Computed values

ZnSiAsSb (R3m, No. 160), neutral antisite silicon on the arsenic sublattice, vs. pure elements, 28 atoms/cell
functional: PBEsol
E_f: 1.28 eV

Zn₂PBr (R3m, No. 160), neutral antisite phosphorus on the bromine sublattice, vs. pure elements, 28 atoms/cell
functional: PBE+D3
E_f: 1.15 eV